Calculated properties

According to PBEsol, a neutral F interstitial in CdSnO3 (R3c) (40-atom cell) has a M_tot per cell of 1 Bohr magnetons and a largest atomic spin magnetic moment of 0.226 Bohr magnetons.